Computed values

When an ordered monolayer of the carboxylic acid C8H8O2 (R-COOH → RCOO* + ½ H2, R = benzyl) on clean tungsten (110) surface (4.04 molecules per square nanometre, with 2 in the computational cell) is calculated with BEEF-vdW on rev-vdW-DF2 geometries (remark: not checked against measurements), the reaction energy per molecule (from the uncoated surface and the gas, negative if favourable) is -2.01 eV and the work function of the uncoated surface is 5.05 eV. When the band of the rock of CH3 bonded to Si (mixed with the antisymmetric Si-C stretch of CH3 bonded to Si; the 3rd highest in wavenumber of 3 such; 2 modes per cell) at the reacting site before the step O-SiMe3* + Si2Cl6 → O-Si(SiCl3)Cl2* + SiMe3Cl (earlier: SiMe3(NMe2) binds at O-H and loses NMe2 as HNMe2; SiCl3 = trichlorosilyl) on α-cristobalite SiO2(101) with 4.9 single silanols per nm² (1.6 nm² cell) is calculated with rev-vdW-DF2 (remark: such values missed their lab check in r2SCAN+rVV10; less sure, as it couples to atoms that were held), the harmonic wavenumber (intensity-weighted mean) is 659 cm-1. When a Ga atom (bonded to 4 O; 2.84 Å from the defect) at interstitial H (charge -1; as a hydroxyl; nearest metals Ga at 2.4 Å, Ga at 2.6 Å, Zn at 2.7 Å, Ga at 2.8 Å and In at 3.0 Å) in amorphous In-Ga-Zn oxide (In:Ga:Zn = 1:4:1) is calculated with LAK on r2SCAN geometries (remark: such values missed their lab check; a learned potential made the glass; it may ionize in a larger cell; metals trap two of the electrons, and in HSE06 such forms are almost never as stable as charge +1), the quadrupole coupling C_Q of ⁷¹Ga is -7.5 MHz. When interstitial B at the Si-terminated NiSi₂(111) ∥ Ta-terminated WC-prototype TaN(0001) coincidence interface (most stable interstitial site that displaces no host atom, one solute atom per 0.88 nm², matched at 7:12 surface cells, rotated by 10.9°, TaN strained by -1% and -1%) is calculated with r2SCAN meta-GGA (remark: not checked against measurements; an idealized interface, with no sites tried inside the TaN), the segregation energy from an interstitial site in bulk NiSi2 (negative if bound) is -3.32 eV.